Simulation summary

According to r2SCAN, Sn2InCu6Rh3 (space group C2/m, no. 12) has a shortest distance from Rh to its first shell of neighbours of 2.686 Å and a longest distance from Rh to its first shell of neighbours of 2.739 Å.